Calculated properties

## Ca2SCl2 (#164)
HSE06+D3 results
calculated min. direct gap: 5.421 eV

## AlGa3AsSb3 (#25)
DFT (LDA) results
calculated min. direct gap: 0.281 eV

## Sr3NF3 (#11)
DFT-HSE06 results
calculated min. direct gap: 2.751 eV

## Sr2Ta2O7 (C2/m), on the lattice of Ca2Ta2O7
DFT-HSE06 results
calculated min. direct gap: 6.197 eV
expt.: unstrained Sr2Ta2O7 (Cmcm): band gap = 4.5 eV